Computed values

At the r2SCAN level, fcc Rh(111) with 8.0 F atoms per nm², deposited at random and annealed (mean of 2 samples, 100 Å² surface cell) shows a mean Rh-F bond length between added atoms and substrate of 2.13 Å.